Compound & Space group & Method & Shear modulus (Hill average) [GPa] & Young's modulus (Hill average) [GPa] & Elastic constant C11 [GPa] & Elastic constant C12 [GPa] & Elastic constant C13 [GPa] & Elastic constant C33 [GPa] \\
\hline
Hg2Zn3Se4Te & R3m & DFT-PBEsol & 19.86 & 53.18 & 83.73 & 39.66 & 37.52 & 99.07 \\